{"compound": "Ca2SnGeS4", "space_group": "P2/m", "method": "B3LYP", "volume [Å³/atom]": 24.1}
{"compound": "ordered Mg0.4Cd0.6Se", "space_group": "R-3m, rhombohedral", "system": "+3.6% shear, axes [1-100] and [11-20]", "method": "r²SCAN", "energy relative to the unstrained cell [meV/atom]": 3.414, "shear stress [GPa]": 1.378}
{"compound": "Al2Te5", "space_group": "I4/m", "method": "r²SCAN", "static dielectric constant": 19.2}
{"compound": "Ga5PN3Sb", "space_group": "Imm2, orthorhombic", "method": "r²SCAN", "density of states within about 0.2 eV of the Fermi level [states/eV per atom]": 0.157}
{"compound": "ordered Sc0.5In0.25Ga0.25N", "space_group": "P2/m, monoclinic", "system": "under biaxial strain of +2.4% in the (001) plane, other dimensions fixed", "method": "PBEsol", "energy relative to the unstrained cell [meV/atom]": 18.44, "mean in-plane stress, positive in tension [GPa]": 10.97}
{"compound": "Ga4B2N4AsP", "space_group": "Cm, monoclinic", "method": "HSE06", "calculated smallest direct gap [eV]": 2.011}
{"compound": "Al3RuTaTi", "space_group": "Amm2, orthorhombic", "method": "r²SCAN", "volume [Å³/atom]": 15.3}
{"compound": "Y3H3I2ClBr3", "space_group": "Cm, monoclinic", "method": "HSE06+D3(BJ)", "calculated band gap [eV]": 4.26}
{"compound": "Rb2SnBrI3", "space_group": "Immm", "system": "on the lattice of Cs2SnBrI3", "method": "DD-r2SCANH+SOC", "calculated smallest direct gap [eV]": 1.568}
{"compound": "SnZnCuAgTe4", "space_group": "I-4, tetragonal", "method": "HSE06", "calculated band gap [eV]": 0.41}
{"compound": "AlCo2Ge2", "space_group": "P-3m1, trigonal", "system": "under biaxial strain of -1% in the (0001) plane", "method": "PET-OMat-S (machine-learned potential)", "lowest optical phonon at the zone centre (negative if imaginary) [cm⁻¹]": 144.9}
{"compound": "TaNaN2", "space_group": "R-3m, rhombohedral", "system": "under 10 GPa", "method": "r²SCAN", "volume [Å³/atom]": 11.2}
{"compound": "AuNa3O", "space_group": "Pm-3m, cubic", "method": "BEEF-vdW", "lowest optical phonon at the zone centre (negative if imaginary) [cm⁻¹]": -50.43}
{"compound": "NiLaCa2Sr", "space_group": "P4/mmm, tetragonal", "method": "PBEsol+DMFT", "largest lasting moment of a d shell in the paramagnet [μB]": 0.007, "largest instantaneous moment of a d shell [μB]": 0.922, "mass enhancement of the quasiparticles": 1.023}
{"compound": "BiIn2SbS2", "space_group": "Cm, monoclinic", "system": "uniaxial strain ∥ [010]: -3%, transverse dimensions constant", "method": "r2SCAN+D3(BJ)", "mean distance to the nearest neighbour [Å]": 2.631, "shortest distance from In to its first shell of neighbours [Å]": 2.540, "longest distance from In to its first shell of neighbours [Å]": 2.852}
{"compound": "Ga3AuCa2", "space_group": "Cm, monoclinic", "method": "HSE06", "bulk modulus [GPa]": 59}